DFT results

Cu4Ca2SeS3 (space group Cm, monoclinic) | r2SCAN+rVV10 | ΔEf: -1.11 eV/atom
Al2PtIrMg4 (space group P-6m2, hexagonal) | DFT (r2SCAN) | ΔEf: -0.66 eV/atom
Hg2SnGeP4 (space group I-4) | hybrid DFT (HSE06) | ΔEf: -0.02 eV/atom
CdPSe3 (space group R-3, rhombohedral) | HSE06+D3(BJ) | ΔEf: -0.40 eV/atom
Sc4S3O3 (space group C2, monoclinic) | DFT (LDA) (remark: doubtful: it includes the strain energy of another functional's geometry) | ΔEf: -2.92 eV/atom
OsRe7 (space group P-6m2, hexagonal) | PET-OMAD-S (machine-learned potential) | ΔEf: -0.02 eV/atom
SnNiPd (space group P4/nmm, tetragonal) | r2SCAN-L | ΔEf: -0.28 eV/atom
Sn2Ge2SeS2Te (space group Pm, monoclinic) | r2SCAN+rVV10 | ΔEf: -0.30 eV/atom
Hf4N (space group Pm-3m, cubic) | TM | ΔEf: -0.76 eV/atom
Cd3ZnAs8 (space group P-3m1, trigonal) | hybrid DFT (HSE06) | ΔEf: 0.11 eV/atom
Sn4Cd3ZnBa4 (space group Imm2, orthorhombic) | DFT (PBEsol) | ΔEf: -0.57 eV/atom
LuAuO (space group P4/nmm) | DFT (r2SCAN) | ΔEf: -2.42 eV/atom